First-principles data

1. S in place of Cu at a Σ5 symmetric tilt grain boundary in FCC Cu (boundary plane (210), tilt axis [001]), one S atom per 0.14 nm² of boundary, pulled along its normal at 0 K with the lateral lattice held, 30-site bicrystal 3.6 Å across at its narrowest with boundaries 12 Å apart, strain counted from the clean bicrystal's length, tension positive: DFT (r2SCAN) normal stress at 0% strain -3.8 GPa, normal stress at 3% strain -3.9 GPa, normal stress at 6% strain 1.8 GPa, normal stress at 9% strain 6.5 GPa, normal stress at 12% strain 10.0 GPa, normal stress at 13.5% strain 11.3 GPa